Simulation summary

Hf3Co3Ni3In2Ga [Imm2]; r2SCAN (remark: doubtful: the cells may be in different spin or electronic states, so their differences needn't come from the stated change); energy of mixing from HfCoNiIn and HfCoNiGa in the F-43m structure -21.13 meV/atom